First-principles data

Calculations on the (010) surface of HfSiO4 (Cmmm) (6.5 Å film) with HSE06@PBE yield an ionization energy of 8.7 eV.
Calculations on the (11-20) surface of ordered Hg0.8Zn0.2Se (R3m, No. 160) (4.3-Å-thick slab) with DFT (PBEsol) yield an ionization energy of 5.4 eV.
Calculations on the (110) surface of hawleyite (CdS) (12.4-Å-thick slab) with hybrid DFT (HSE06) yield an ionization energy of 6.6 eV. Measurements on CdS (phase not stated) find an ionisation energy of 6.7 eV (single crystal, (110) face, 1x1 surface).
Calculations on the (110) surface of hieratite (K2SiF6) (5.7-Å-thick slab) with DFT (LDA) yield an ionization energy of 8.3 eV.
Calculations on the (110) surface of B2 KI (9.2-Å-thick slab) with DFT (PBE) yield an ionization energy of 5.0 eV. When KI (Fm-3m) is measured, the ionisation energy is 7.19 eV (photoelectric threshold).
With PBEsol+D3, we obtain for a nanosheet of skippenite (Bi2Se2Te) (R-3m, No. 166) (thickness of 2 layers) an ionization energy of 5.5 eV.
Calculations on the (11-20) surface of SiWN2 (P3m1, No. 156) (4.3-Å-thick slab) with DFT (PBE) yield an ionization energy of 4.2 eV.
With rSCAN, we obtain for the (11-20) surface of BeZn2S3 (P3m1, No. 156) (7.3-Å-thick slab) an ionization energy of 6.5 eV.
Calculations on the (100) surface of CsCNS (Pnma, No. 62) (15.9-Å-thick slab) with DFT (PBEsol) yield an ionization energy of 5.6 eV.
Calculations on the (11-20) surface of PbMgSeTe (R3m, No. 160) (4.3-Å-thick slab) with hybrid DFT (HSE06) yield an ionization energy of 5.7 eV.
With DFT (PBEsol), we obtain for the (100) surface of SiO2 (Pna21) (10.2 Å film) an ionization energy of 6.9 eV. Measurements on SiO2 (amorphous) find an ionisation energy of 9.4 eV.
With PBEsol+D3, we obtain for the (11-20) surface of 2H-GaSb (10.8-Å-thick slab) an ionization energy of 4.6 eV. In the lab, GaSb (F-43m) shows an ionisation energy of 4.91 eV.
Calculations on the (11-20) surface of CdHgZn3S5 (R3m, No. 160) (3.9-Å-thick slab) with DFT (PBE) yield an ionization energy of 6.0 eV.
With DFT (r2SCAN), we obtain for a (0001) film of GaAlO3 (about 9 Å thick, with Bi for the outermost Ga) an ionization energy of 4.8 eV.
With DFT (PBE), we obtain for the (11-20) surface of Cd2PI (R3m, No. 160) (4.3-Å-thick slab) an ionization energy of 5.7 eV.
Calculations on the (110) surface of B1 LiCl (14.3-Å-thick slab) with DFT (PBE) yield an ionization energy of 6.8 eV.